Simulation summary

| Formula | Symmetry | Case | Theory | Largest local magnetic moment (spin contribution) [μB] |
|---|---|---|---|---|
| GdSF | P4/nmm | - | TASK | 6.769 |
| rhombohedral SrFeSb₂O₆ | R3, #146 | - | LDA+U | 3.592 |
| cubic W₂MoNi | Fm-3m, #225 | constrained to the Ti₂MoNi lattice | DFT (PBEsol) | 0.000 |
| orthorhombic Co₂PtNi | Amm2, #38 | (100)-plane biaxial strain: -4.5%, cell clamped out of plane | DFT (r2SCAN) | 1.952 |